When BaCaHf2O6 in Pmm2 is calculated with r²SCAN+rVV10 (remark: doubtful: it includes the strain energy of another functional's geometry), the E_f is -3.74 eV/atom. When Sn2CGe in R3m is calculated with DFT (PBE), the E_f is 0.65 eV/atom. We ran SevenNet-l3i5 (machine-learned potential) on Nb2MoN3 in P-6m2 and found that its E_f is -0.78 eV/atom. We ran r2SCAN meta-GGA on Sb5Al3P4As4 in P1 (remark: doubtful: it relaxed to a cell whose proportions differ from the given one's by over 8%) and found that its E_f is -0.14 eV/atom. We ran DFT (PBEsol) on InAlSb2 in R3m and found that its E_f is -0.08 eV/atom. When RuCo in R-3m is calculated with DFT (PBEsol) (remark: not the ground state), the E_f is 0.20 eV/atom. When Lu3Ho2Ni2In4 in Pbam is calculated with DFT (PBE), the E_f is -0.53 eV/atom. When WNbRh3Al7 in P312 is calculated with PET-OMAD-S (machine-learned potential), the E_f is -0.40 eV/atom. When BeCd2PbSe4 in Pmm2 is calculated with DFT (PBEsol), the E_f is -0.50 eV/atom. We ran MACE-MPA-0 (machine-learned potential) on In4GaP5 in R3m and found that its E_f is -0.25 eV/atom. We ran DFT (PBEsol) on In6SbBi in P-6m2 (remark: doubtful: it includes the strain energy of another functional's geometry) and found that its E_f is 0.14 eV/atom. We ran PBE+U on Rh3FeO6 in Cmmm and found that its E_f is -1.26 eV/atom. When Ga2SbAs in P-4m2 is calculated with DFT (PBEsol), the E_f is -0.20 eV/atom. When Ge3S2Se2Te2 in C2/m is calculated with r²SCAN+rVV10 (remark: doubtful: it includes the strain energy of another functional's geometry), the E_f is -0.09 eV/atom. We ran MACE-MPA-0 (machine-learned potential) on CsRbClI in P4mm and found that its E_f is -1.82 eV/atom. When Cd2Zn6S5Se3 in P3m1 is calculated with DFT (PBEsol), the E_f is -0.69 eV/atom. We ran DFT (PBEsol) on HfWCAl in R3m and found that its E_f is -0.35 eV/atom. We ran SevenNet-0+D3(BJ) (machine-learned potential) on Mg2CdSnO4 in Pm and found that its E_f is -1.86 eV/atom. We ran SevenNet-l3i5 (machine-learned potential) on HfZr2TiO8 in Cmmm and found that its E_f is -3.26 eV/atom. We ran PBE+U on Fe4PbMn3O12 in Immm and found that its E_f is -1.73 eV/atom. We ran DFT (PBE) on CoPtNi2Si4 in Pm and found that its E_f is -0.56 eV/atom. When TaNbC2 in Pmm2 is calculated with LAK (remark: doubtful: it includes the strain energy of another functional's geometry), the E_f is -0.20 eV/atom. We ran DFT (PBE) on Sn2Ge3C3 in P3m1 and found that its E_f is 0.68 eV/atom. When antiperovskite Sc3InN is calculated with DFT (PBEsol), the E_f is -1.24 eV/atom.